Calculated properties

Within rev-vdW-DF2, the elementary step RuCl₃* → RuCl₂* + Cl* on the Ru/Si-terminated (110) surface of RuSi in the CsCl structure type (remark: this method missed its lab check; the saddle has no imaginary mode on a rigid slab) is found to have a forward barrier E_a,fwd, referenced to the adsorbed reactant of 0.35 eV. Within r2SCAN+rVV10//rev-vdW-DF2, the bond scission of adsorbed IrCl(CO)₂ that gives Ir(CO)₂* and Cl* on iridium (111) (remark: the same calculation in rev-vdW-DF2 missed its lab check) is found to have a forward barrier E_a,fwd, referenced to the adsorbed reactant of 0.38 eV. CCHC(C)CO(a) → CCHCC(a) + CO(a) on the ruthenium (101̄1) surface was studied in r2SCAN+rVV10//rev-vdW-DF2 (remark: the same calculation in rev-vdW-DF2 missed its lab check), where its forward barrier E_a,fwd, referenced to the adsorbed reactant equals 0.56 eV. Within optB88-vdW//rev-vdW-DF2, the reaction Ti(CH3)(NH3)Cl3* → Ti(NH3)Cl3* + CH3* on N/Ti-terminated TiN(100) (remark: the same calculation in rev-vdW-DF2 missed its lab check) is found to have a forward barrier E_a,fwd, referenced to the adsorbed reactant of 1.30 eV. the reaction SiHCH3* → SiCH3* + H* on Si-terminated NbSi2(10-12) was studied in optB88-vdW//rev-vdW-DF2 (remark: the same calculation in rev-vdW-DF2 missed its lab check), where its forward barrier E_a,fwd, referenced to the adsorbed reactant equals 0.06 eV. the reaction SiH2I* → SiH2* + I* on Ni/Si-terminated NiSi(111) was studied in optB88-vdW//rev-vdW-DF2 (remark: the same calculation in rev-vdW-DF2 missed its lab check), where its forward barrier E_a,fwd, referenced to the adsorbed reactant equals 0.26 eV. SiHOC(CH₃)(CHC(CH₃)(O))(a) → acac(a) + SiH(a) on CoSi (100) with Co/Si termination (acac: acetylacetonate) was studied in rev-vdW-DF2 (remark: this method missed its lab check; the barrier may be too low, as DFT didn't follow the whole path), where its forward barrier E_a,fwd, referenced to the adsorbed reactant equals 1.08 eV. the bond scission of adsorbed CH₃CO that gives CH₃C* and O* on molybdenum (110) was studied in optB88-vdW//rev-vdW-DF2 (remark: the same calculation in rev-vdW-DF2 missed its lab check), where its forward barrier E_a,fwd, referenced to the adsorbed reactant equals 0.21 eV. Within RPBE//rev-vdW-DF2, the reaction SiFI* → SiI* + F* on Si-terminated CoSi2(111) is found to have a forward barrier E_a,fwd, referenced to the adsorbed reactant of 0.85 eV. Within rev-vdW-DF2, the reaction Rh(cod)(Cp)* → Rh(cyclo[CCH2CH2CHCHCH2CH2CH])(Cp)* + H* on Rh(211) (cod: 1,5-cyclooctadiene) (remark: this method missed its lab check) is found to have a forward barrier E_a,fwd, referenced to the adsorbed reactant of 0.34 eV and an E_a,app (from the gas-phase reactant) of -2.82 eV. Within RPBE//rev-vdW-DF2, the reaction Ti(CH3CH(CH3)O)4* → Ti(CH3CH(CH3)O)3* + CH3CH(CH3)O* on Si-terminated C54-TiSi2(111) (remark: the reactant is unbound in this method, so this means little) is found to have a forward barrier E_a,fwd, referenced to the adsorbed reactant of 1.03 eV. the bond scission of adsorbed WI₃ that gives WI₂* and I* on tungsten (110) was studied in r2SCAN+rVV10//rev-vdW-DF2 (remark: the same calculation in rev-vdW-DF2 missed its lab check; a bond is so stretched that an adsorbate may be little more than its pieces), where its forward barrier E_a,fwd, referenced to the adsorbed reactant equals 0.30 eV.